Simulation summary

Calculations on NbTi3 (Cmcm) with r2SCAN meta-GGA yield a ΔEf of 0.06 eV/atom.
Calculations on Li3ClF6 (Cm) with HSE06 hybrid DFT yield a ΔEf of -2.00 eV/atom.